{"compound": "Al4Ir6Rh3Ag3", "space_group": "Cm, #8", "system": "under 4 GPa", "method": "PBEsol", "DOS within ~0.4 eV of E_F [states/eV per atom]": 0.844}
{"compound": "Cu6SiO8", "space_group": "Fm-3m", "system": "at 6 GPa", "method": "revTPSS", "DOS within ~0.4 eV of E_F [states/eV per atom]": 0.413}
{"compound": "AgNiCo2Mo4", "space_group": "Pmm2, #25", "method": "r²SCAN", "DOS within ~0.4 eV of E_F [states/eV per atom]": 0.834}
{"compound": "InAlNi2", "space_group": "Pmma, #51", "system": "[010], [100] shear strain component = +2.4%", "method": "r²SCAN", "DOS within ~0.4 eV of E_F [states/eV per atom]": 0.436, "energy difference ΔE with respect to the unstrained lattice [meV atom⁻¹]": 1.440, "tangential stress [GPa]": 1.269}